Calculated properties

bare β-Si3N4(10-10), surface N atom (bonded to 2 Si, and to Ga of the adsorbate; level with the adsorbate-free surface's top heavy atom; one of 2 alike) beside reacted GaMe3 (split into CH3Ga (on N) and 2 × CH3 (on Si)), coverage 0.76 per nm²
functional: PBEsol ΔSCF on r2SCAN+rVV10 geometries
remark: its lab check passed, but had no case like this; other products may be lower
BE(N 1s) relative to E<sub>vac</sub> of the surface prior to adsorption (single-line experimental calibration): 402.87 eV
N 1s binding energy shift relative to the substrate peak: -0.79 eV

aminated m-HfO<sub>2</sub>(001) with 3.8 bridging NH<sub>2</sub>/nm² and 3.8 bridging OH/nm², N atom (in C8H25N4Sn; bonded to 2 C and Sn; one of 2 alike) of reacted Sn(NMe2)4 (turned into C8H25N4Sn (with H from the slab, on Hf and N)), surface concentration Γ = 0.95 nm⁻²
functional: r2SCAN ΔSCF on r2SCAN+rVV10 geometries
remark: its lab check passed, but had no case like this; the surface is metastable, as it has a lower form; other products may be lower
BE(N 1s) relative to E<sub>vac</sub> of the surface prior to adsorption (single-line experimental calibration): 402.06 eV

F-covered α-cristobalite SiO<sub>2</sub>(101) (F coverage = 4.9 nm⁻²), N atom (bonded to 2 C and Sn, and to Si of the surface) of intact adsorbed Sn(NMe2)4, surface concentration Γ = 0.61 nm⁻²
functional: PBEsol ΔSCF on r2SCAN+rVV10 geometries
remark: its lab check passed, but had no case like this
BE(N 1s) relative to E<sub>vac</sub> of the surface prior to adsorption (single-line experimental calibration): 405.47 eV